Simulation summary

With HSE06 on r²SCAN geometries, we obtain for an O atom (bonded to 3 Ga; 3.89 Å from the defect) at interstitial H (charge -1; as H on metal; nearest metals Zn at 1.7 Å, Zn at 1.7 Å, Ga at 2.8 Å, Ga at 3.0 Å and Ga at 3.4 Å) in amorphous In-Ga-Zn-O (In:Ga:Zn = 1:3:2) (remark: such values missed their lab check; a learned potential made the glass; usually not the lowest form at this charge) an oxygen-17 quadrupolar coupling C_Q of 5.81 MHz.
With r²SCAN+rVV10//rev-vdW-DF2, we obtain for the reaction RhCl(CO)* → Rh(CO)* + Cl* on Si-terminated MnP-type RhSi(011) (axes b < a < c) (remark: the same calculation in rev-vdW-DF2 missed its lab check) an energy barrier for the surface reaction from the adsorbed initial state of 0.43 eV.
With scalar-relativistic LDA, we obtain for an isolated system of one neutral boron atom and one neutral barium atom (lowest electronic state found, head-on collision, by centre-of-mass energy) (remark: not checked against measurements) a minimum internuclear distance at a collision energy of 1 eV of 1.750 Å, a minimum internuclear distance at a collision energy of 3 eV of 1.626 Å, a minimum internuclear distance at a collision energy of 10 eV of 1.401 Å, a minimum internuclear distance at a collision energy of 30 eV of 1.162 Å, a minimum internuclear distance at a collision energy of 100 eV of 0.879 Å and a minimum internuclear distance at a collision energy of 300 eV of 0.631 Å.
With HSE06 + Boltzmann transport with a constant mean free path, we obtain for MgGa2 in P63/mmc (r2SCAN structure) (remark: not checked against measurements) an orbital magnetoresistance with the field perpendicular to the current (three-axis average, field × mean free path = 100 T nm) of 2.1 %, an orbital magnetoresistance with the field perpendicular to the current (three-axis average, field × mean free path = 1000 T nm) of 57 %, an orbital Δρ/ρ (B ∥ I, three-axis average, Bℓ = 100 T nm) of 0.64 % and an orbital Δρ/ρ (B ∥ I, three-axis average, Bℓ = 1000 T nm) of 11 %.
Calculations on monoclinic P21/c ZrO2 with 18.8% cation-site Sc doping and 4.69% of O sites vacant for charge compensation (stress-free, one quasi-random Zr26Sc6O61 cell) with r²SCAN+rVV10 (remark: not checked against measurements; a more distorted form of the stress-free polar phase is lower) yield an energy above the polar orthorhombic phase (Pca2_1) of -51.3 meV per formula unit.
Calculations on the InO⁻ + O dissociation channel of electron attachment to an isolated InO2 molecule with ωB97M-V//ωB97X-D3(BJ) (remark: not checked against measurements) yield a reaction threshold energy from thermochemistry at 0 K of 0.14 eV.
Calculations on the Mg_Si–P_Si pair in beta-trisilicon tetranitride in No. 176 (charge -1) with r2SCAN meta-GGA yield a mean Bader charge per atom for 2 Si atoms lying 3.3 Å from the defect center of 3.08 e, a mean Bader charge per atom for 2 Si atoms lying 3.4 Å from the defect center of 3.08 e, a Bader charge of one N atom 3.4 Å from the defect center of -2.32 e, a Bader charge of one Si atom 3.9 Å from the defect center of 3.08 e, a mean Bader charge per atom for 2 Si atoms lying 4.0 Å from the defect center of 3.08 e and a mean Bader charge per atom for 2 Si atoms lying 4.4 Å from the defect center of 3.08 e.
With DFT (PBEsol), we obtain for polar orthorhombic (Pca21) HfO2 with Sc on 6.25% of the cation sites and Ta on 6.25% of the cation sites (stress-free, one quasi-random Hf28Sc2Ta2O64 cell, single domain, axis 1 the long one and 3 along the polarization as counted from fluorite) (remark: not checked against measurements) an elastic constant C11 of 384 GPa, an elastic constant C22 of 395 GPa, an elastic constant C33 of 386 GPa, an elastic constant C23 of 129 GPa, an elastic constant C13 of 114 GPa and an elastic constant C12 of 149 GPa.
Calculations on V_Au at the peak of the γ-line for 1/6[11-2] shear on the (111) plane in cubic gold (Au) in No. 225 with PBEsol on r²SCAN geometries (remark: not checked against measurements) yield a segregation energy at the site closest to the fault plane (negative = bound) of 0.103 eV and a segregation energy at the lowest-energy site near the fault (negative = bound) of 0.009 eV.
Calculations on the reaction MoO2Cl2 → MoO2Cl* + Cl* on hydroxylated m-ZrO2(-111) with 4.5 × 10¹⁴ bridging OH/cm² (1.33 nm² cell) with r²SCAN+rVV10 (remark: other bonds change too) yield a product-state length of the newly formed Mo–O bond of 1.75 Å and a product-state length of the newly formed Cl–Zr bond of 2.59 Å.
Calculations on polar orthorhombic (Pca21) Hf0.5Zr0.5O2 (clamped to the polar phase's (001) plane at +3% biaxial strain, in its own lowest orientation, one quasi-random Hf16Zr16O64 cell) with DFT-LDA (remark: not checked against measurements) yield a shortest lattice parameter of the pseudocubic cell of 4.894 Å, an intermediate pseudocubic lattice parameter of 5.147 Å and a longest cell edge in the pseudocubic setting of 5.354 Å.
With transition-state theory on rev-vdW-DF2//r²SCAN+rVV10, we obtain for the reaction [C4H9O3P]H* + MoO2Cl2 → [C4H9O3P]MoOCl2(OH)* at a full inhibitor layer of butylphosphonic acid (bound by BuPO3H2 + OH* → PC4H10O3* + H2O; 3.3 per nm²), less one molecule per cell, on amorphous HfO2 with 6.7 OH per nm² (1.19 nm² cell, gas at 10 Pa) (remark: not checked against measurements; one patch of a glass that a learned potential made; with estimated vibrations) a log10 of the first-order rate constant for reaction of the adsorbed species, in s⁻¹, at 400 °C of 3.3.
Calculations on the gas-phase dissociative electron attachment e⁻ + Ti(MeCp)F3 → TiF3 + MeCp⁻ with PBE0-D3(BJ)//ωB97X-D3(BJ) (remark: not checked against measurements) yield a reaction threshold energy from thermochemistry at 0 K of 1.51 eV.
Calculations on an isolated pair of neutral Mo and Au atoms (lowest electronic state found, spin-unrestricted) with scalar-relativistic r²SCAN yield a net number of unpaired spins at a separation of 0.8 Å of 5, a net number of unpaired spins at a separation of 0.9 Å of 5, a net number of unpaired spins at a separation of 1 Å of 5, a net number of unpaired spins at a separation of 1.1 Å of 3, a net number of unpaired spins at a separation of 1.2 Å of 3 and a net number of unpaired spins at a separation of 1.3 Å of 3.
With ωB97M-V//ωB97X-D3(BJ), we obtain for the gas-phase ligand exchange SiH3N(CH3)2 + Al(N(CH3)2)3 → SiH2(N(CH3)2)2 + AlH(N(CH3)2)2 (remark: not checked against measurements) a ΔrH(298 K) of 5.4 kJ/mol, a molar Gibbs energy change on reaction at 100 °C and a pressure of 1 bar of 1.5 kJ/mol, a molar Gibbs energy change on reaction at 200 °C and a pressure of 1 bar of 0.7 kJ/mol, a molar Gibbs energy change on reaction at 300 °C and a pressure of 1 bar of 0.1 kJ/mol and a molar Gibbs energy change on reaction at 400 °C and a pressure of 1 bar of -0.6 kJ/mol.
Calculations on RhCl(PF3)2 adsorbed on Rh(111) precovered with 12.7 H per nm² (1.57 nm² cell) with rev-vdW-DF2 (remark: this method missed its lab check on clean surfaces; it may split as it lands) yield a weakening of adsorption relative to the clean surface (positive if weaker) of 0.38 eV.